DFT results

formula	case	theory	remark	spacing of the (q/q−1) and (q+1/q) charge transition levels, U_eff = ε(q/q−1) − ε(q+1/q), at q = +1 [eV]
interface-adjacent O vacancy for o-HfO2(100) on a-SiO2	5.9 Å into the amorphous SiO2 from interface 2, at a site bonded to 2 Si	r²SCAN	one site in one model; the same calculation in HSE06 missed its lab check	-1.45
interstitial O near the SiO2 interfaces with the +c and −c polar faces of 4H-SiC (interface model 3)	5.6 Å into the 4H-SiC from interface 1, the Si face, (0001), of 4H-SiC against SiO2, bonded to 1 C + 2 Si at charge +2, bonded to 4 Si at charge -2	HISS	one site in one model; its depth differs with its charge; the same calculation in HSE06 missed its lab check	0.81
substitutional N on the O site near the interface of SiO2 on the polar faces of GaN	1.3 Å into the amorphous SiO2 from interface 1, the Ga face, (0001), of GaN against SiO2, at a site bonded to 1 Ga + 1 Si	HSE06	one site in one model; includes a wider rearrangement of the stack; this method missed its lab check	0.14